First-principles data

SCAN+rVV10 run on Ga2At3 in I41/amd, tetragonal (remark: doubtful) finished: electronic density of states near the Fermi level (within about 0.2 eV) = 0.123 states/eV per atom
r²SCAN run on SrZrPt2 in P4/mmm, tetragonal finished: electronic density of states near the Fermi level (within about 0.2 eV) = 0.523 states/eV per atom, avg. Fermi velocity vF = 4.996 10⁵ m/s, unscreened plasma energy averaged over polarisation directions = 4.601 eV, in-plane Drude plasma frequency = 5.013 eV, bare c-axis plasma frequency ωp,c = 3.639 eV, direction-averaged ρλ = 14.61 10⁻¹⁶ Ω m²
r2SCAN+rVV10 run on Hf2VS3Te3 in P3m1, trigonal finished: electronic density of states near the Fermi level (within about 0.2 eV) = 0.396 states/eV per atom, spin polarisation in the vicinity of the Fermi level = 54.71 %, largest local magnetic moment (spin contribution) = 1.608 μB
BEEF-vdW run on hcp Mn in P63/mmc finished: electronic density of states near the Fermi level (within about 0.2 eV) = 1.480 states/eV per atom, avg. Fermi velocity vF = 3.031 10⁵ m/s
LDA run on Ga3AlN3As in P3m1, trigonal, +3.6% shear strain between [1-100] and [11-20] finished: electronic density of states near the Fermi level (within about 0.2 eV) = 0.145 states/eV per atom, τ_shear = 2.862 GPa
LDA run on TaW2 in Cmme finished: electronic density of states near the Fermi level (within about 0.2 eV) = 0.509 states/eV per atom
AM05 run on Co2Ni2GeSi in P4mm, tetragonal finished: electronic density of states near the Fermi level (within about 0.2 eV) = 1.227 states/eV per atom, spin polarisation in the vicinity of the Fermi level = -26.08 %, largest local magnetic moment (spin contribution) = 0.228 μB
PBEsol run on TiWRu4Al2 in P4/mmm, tetragonal finished: electronic density of states near the Fermi level (within about 0.2 eV) = 0.098 states/eV per atom, G_VRH = 136.7 GPa, polycrystalline Young's modulus (Hill) = 348.3 GPa, elastic stiffness constant C11 = 438.1 GPa, elastic stiffness constant C12 = 175.3 GPa, elastic stiffness constant C13 = 160.3 GPa